Crystal; Space group; Case; Theory; Remark; Result
Fe5Co2Ni; Pm; V_Ni×, 32-atom cell; r²SCAN+rVV10; -; "average DOS within approximately ±0.4 eV of the Fermi level 0.609 states/eV per atom; spin polarization near the Fermi level -57.68 %; total spin magnetic moment of the cell 72.64 Bohr magnetons; largest local magnetic moment (spin contribution) 2.958 Bohr magnetons"
TeAsI; P21/m; ultrathin sheet, 1 layer; HSE06+D3; -; CBM depth below vacuum 4.21 eV
BaSr2Ga2Si2; Immm; -; r²SCAN+SOC; doubtful: it includes the strain energy of another functional's geometry; formation energy from the elements -0.57 eV per atom
Au2PdSn (100); I-4m2; 6.1 Å film; r²SCAN+SOC; doubtful; average DOS within approximately ±0.2 eV of the Fermi level 0.408 states/eV per atom
ZrTaSi (100); P4/nmm; 9.5 Å film; LDA; -; average DOS within approximately ±0.2 eV of the Fermi level 0.874 states/eV per atom
NbPtAu (001); Cmcm; 4.6 Å film; r2SCAN; -; "mean nearest-neighbour distance 2.721 Å; slab thickness d between the centres of the outermost atoms 2.868 Å; minimum interatomic distance 2.672 Å"
CoPtCu2 (100); I-4m2; 7.4 Å film; PBEsol; -; WF 4.97 eV
MnPd4 (001); I4/m; 5.9 Å film; HSE06; not the ground state; "average DOS within approximately ±0.2 eV of the Fermi level 0.363 states/eV per atom; spin polarization near the Fermi level 21.91 %; largest local magnetic moment (spin contribution) 4.518 Bohr magnetons"
4H-niobium diselenide; -; Zn_Nb (site 2 of 3), 1 in 12; r²SCAN+D3(BJ); -; average DOS within approximately ±0.4 eV of the Fermi level 0.718 states/eV per atom
Rh2CuAl8; C2/m; Cu_Rh×, 33-atom cell; vdW-DF2; -; average DOS within approximately ±0.4 eV of the Fermi level 0.285 states/eV per atom
Fe3Ge; Pm-3m; Zn_Ge, 25% Zn; r2SCAN; -; "average DOS within approximately ±0.4 eV of the Fermi level 0.457 states/eV per atom; spin polarization near the Fermi level -18.43 %; total spin magnetic moment of the cell 30.13 Bohr magnetons; largest local magnetic moment (spin contribution) 2.660 Bohr magnetons"
RhPt2; I41/amd; -; PET-MAD-S 1.6 (machine-learned potential); -; average volume per atom 14.8 A^3/atom
Ga2Al2PAs3; Cm; V_Ga× (site 3 of 3), 32-atom cell, from the pure elements; r2SCAN; -; defect formation energy 4.20 eV
fergusonite-type europium orthoniobate; -; Hf_Eu, 1 in 4; PET-OMat-S (machine-learned potential); -; ΔE_sub -2.83 eV
CaLa2ZrO6; R-3; (10-10) surface, 6.9 Å film; PBEsol; -; surface energy γ 1.01 J/m2
VIr8Ni2 (100); C2/m; 6.5 Å film; HSE06; doubtful: it includes the strain energy of another functional's geometry; surface energy γ 2.74 J/m2
LuPdAl; P31m; Ni_Pd (6-fold site), 1 in 9; HSE06; -; ΔE_sub 0.99 eV
famatinite Cu3SbS4; -; Li_Sb, 1 in 4; r2SCAN; -; ΔE_sub -0.63 eV
CaNi4Sb2 (100); I4/mcm; 7.6 Å film; r²SCAN+rVV10; -; surface energy γ 1.51 J/m2
Sc4In3N7; R3; Lu substituting for Sc (site 1 of 2), 6.25% Lu; HSE06; -; "theoretical largest E_g near the Fermi energy 3.012 eV; theoretical energy of the lowest unoccupied state relative to the highest occupied state 3.012 eV"
TiRhPtZn (100); I-4m2; 8.0 Å film; HSE06; -; average DOS within approximately ±0.2 eV of the Fermi level 0.568 states/eV per atom
La2Ni4AlP3; P-4m2; neutral P vacancy (4-fold site), 30-atom cell; mBEEF; -; average DOS within approximately ±0.4 eV of the Fermi level 0.642 states/eV per atom
Mg6S5Se; C2/m; Te_Se, 1 in 6; PBEsol; -; ΔE_sub 1.44 eV
Zr2Cr3Si; P63/mmc; Ti_Cr, 1 in 18; HSE12s; doubtful: the cells may differ in a second way, such as a distortion that only some of them made, so their differences needn't come from the stated change; average DOS within approximately ±0.4 eV of the Fermi level 0.693 states/eV per atom
Sc6PtTe2; P-62m; (10-10) surface, 20.1 Å film; PBEsol; -; theoretical electronic band gap 0.00 eV
2H-gallium(III) phosphide; -; Br_P, 1 in 18; PBEsol; -; ΔE_sub 2.03 eV
CaNiGa2 (001); Cmcm; 6.9 Å film; r²SCAN+rVV10; -; surface energy γ 1.39 J/m2
MgScPd4Ga2; R-3m; -; r2SCAN; -; average DOS within approximately ±0.4 eV of the Fermi level 0.421 states/eV per atom
Fe4ZnGa; C2/m; (110) surface, 3.5 Å film; HSE06; doubtful: the result may have an error that comes from the set-up or the analysis; largest local magnetic moment (spin contribution) 3.055 Bohr magnetons
Zr3Fe2Rh; -; (110) slab, about 9 Å thick ({110} on the underlying cubic axes), with Ru for the outermost Fe; PBEsol; -; average DOS within approximately ±0.2 eV of the Fermi level 0.648 states/eV per atom
Y2Pt3ZnGa4; P-4m2; Zn_Y×, 30-atom cell, from the pure elements; r2SCAN; -; defect formation energy 3.65 eV
NiAl5; I4/mcm; Sn substituting for Al (10-fold site), 1 in 40; optB86b-vdW; -; average DOS within approximately ±0.4 eV of the Fermi level 0.286 states/eV per atom